Computed values

* tetragonal LiYb2F5 [I41/a]: r²SCAN energy of formation -3.65 eV per atom
* orthorhombic CsCuZrS3 [Cmcm]: r²SCAN+rVV10 density 4.51 g/cm³, energy above competing phases -114 meV/atom, cohesive energy 4.88 eV/atom